First-principles data

formula; space group; case; functional; remark; result
Mo; Im-3m; H-H pair (interstitial H), 108-site supercell, 3.69 Å apart, sharing no host neighbours, each H beside 4 Mo; RPBE on rescaled r2SCAN geometries; not checked against measurements; binding energy (positive for attraction) -0.002 eV
ZrO₂, polar orthorhombic phase (Pca21); -; (011) orientation, -3% biaxial strain, uniform P reversal, +P → tetragonal → -P; r2SCAN+rVV10; "this method missed its lab check; real films switch at far lower fields"; "E_c,int from the path's maximum slope, forward direction 9.4 MV/cm; intrinsic E_c from the steepest slope of the path (backward) 9.1 MV/cm"